Computed values

CePd₂In₈ [C2/m, No. 12] by PBEsol => volume 22.6 Å³/atom
LaCu<sub>2</sub>Sb<sub>2</sub>Se<sub>2</sub>O<sub>4</sub> [No. 139], Au-on-Cu substitution (AuCu), 1 in 8 by r2SCAN+rVV10 => unit-cell edge length a 3.853 Å, lattice parameter c 24.82 Å, mean distance between the dopant and its 8 nearest neighbours 2.672 Å, change in cell volume per atom 0.875 %
Cs2PSe5 [P-1], neutral Cs vacancy (8-fold site), 32-atom cell, from the pure elements by PET-OMAD-S (machine-learned potential) => energy of formation 3.04 eV
hexagonal magnesium boron nitride by CAM-B3LYP => theoretical largest spacing between adjacent energy levels near the Fermi level 5.790 eV, theoretical HOMO-LUMO gap 5.790 eV